Calculated properties

## ferroelectric orthorhombic hafnium oxide, defect pair of a silicon substitutional on hafnium and a silicon substitutional on hafnium
HSE results
metastable acceptor level (0/-) above Ev: 5.57 eV
metastable acceptor level (0/-) below Ec: 0.52 eV
metastable double acceptor level (-/2-) above Ev: 3.49 eV
metastable double acceptor level (-/2-) below Ec: 2.59 eV